compound  system  method  remark  0/-1 trap level above the Si0.75Ge0.25 valence band edge [eV]
Si vacancy with added 3 H near the interface of pseudomorphic Si0.75Ge0.25 on Si(001)  3.4 Å into the Si from interface 1  DFT-r2SCAN  one site in one model; the same calculation in HSE06 missed its lab check  0.47